Simulation summary

## Al(Me-amd)Cl adsorbed on Al-terminated NiAl(100), Me-amd: N,N'-dimethylacetamidinate
r²SCAN+rVV10//rev-vdW-DF2 results
remark: the same calculation in rev-vdW-DF2 missed its lab check
reaction energy of formation from solid aluminum and the gases CH4, NH3, HCl and H2: -0.23 eV

## reconstructed F-terminated amorphous Al2O3, recoil ejection of Al from the surface, θ = 0° kick along the outward normal to Al, 20.64 eV, anchored by 3 Al-O and 1 Al-F bonds, 2.74 Å below the highest atom, 1.11 nm² cell, 0 K, single trajectory
r²SCAN molecular dynamics results
remark: a learned potential made the glass
E_kin,⊥ of the Al atom at 4.5 fs: 19.08 eV
E_kin,⊥ of the Al atom at 9.26 fs: 16.36 eV
E_kin,⊥ of the Al atom at 13.56 fs: 13.69 eV
E_kin,⊥ of the Al atom at 19.34 fs: 10.23 eV
E_kin,⊥ of the Al atom at 26.11 fs: 7.48 eV
E_kin,⊥ of the Al atom at 32.48 fs: 6.31 eV